First-principles data

Within DFT-HSE06, Mn at the Al position (Mn<sub>Al</sub>) in aluminum nitride (AlN) (charge -1, spin 5/2, about C3v symmetry, nucleus: Al with 4 N at 1.84 to 1.91 Å, 3.08 Å from the atom with the most spin, mean of 3 alike) (remark: the isotropic part lacks core polarization) is found to have a smallest-magnitude principal component of A(²⁷Al) of 1.08 MHz, an intermediate-magnitude principal component of A(²⁷Al) of 1.42 MHz and a principal ²⁷Al hyperfine coupling of largest magnitude of 3.04 MHz.
A gain peak (mostly the O-H stretch of hydrogen-bonded OH bonded to two Al and Ru; the lower in wavenumber of 2 such) in the infrared difference spectrum (after less before, reacting groups only, field normal to the surface, 20 cm-1 line width) of the step O-H* + Ru(EtCp)2 → O-Ru(EtCp)* + EtCpH on hydroxylated α-Al2O3(0001), with 15.3 bridging OH per nm² (1.4 nm² cell) was studied in r²SCAN+rVV10 (remark: such values missed their lab check in r2SCAN+rVV10; the product may have lower forms), where its harm. freq. equals 3508 1/cm.
EtOH adsorbed on α-cristobalite SiO2(101) with 4.9 NH2 per nm² (adsorbed as the whole molecule, 0.61 per square nanometre) was studied in HSE06-D3//r²SCAN+rVV10 (remark: not checked against measurements; the surface is metastable, as it has a lower form), where its adsorption energy (negative if bound) equals -0.67 eV.
a 3-atom Mn cluster on the bare, p(2×2)-reconstructed Si(100) surface with buckled dimers (adsorption only, no surface reaction) was studied in rev-vdW-DF2 (remark: the same calculation in r2SCAN+rVV10 missed its lab check; an atom lies within the surface; may include a change of the surface itself; the heaped form may be barely stable, or a saddle; the flat form isn't level), where its total energy difference, heaped or upright configuration minus flat-lying configuration equals 0.50 eV.